Sr2ZnSbP (Cmc2_1, #36); r2SCAN+rVV10; shear modulus of elasticity 29.4 GPa; Young's modulus 71.8 GPa; Poisson's ratio ν 0.22; ρ 4.54 g/cm3; bulk modulus (K) 41.5 GPa; Ranganathan–Ostoja-Starzewski anisotropy index 0.21
Na2Pb2InBr7 (Imm2, #44); HSE06; theoretical Eg 2.7 eV
Sc2MgTi (P4/mmm, #123); r2SCAN; perceptual lightness L* 80; CIELAB a* -1; CIELAB b* (+ yellow, − blue) 4; C* 4
Ba2Mg4AgGe3 (P-4m2, #115); r2SCAN; ε′(633 nm) 4.1; absorptive part ε2 of the complex permittivity for 633 nm light 13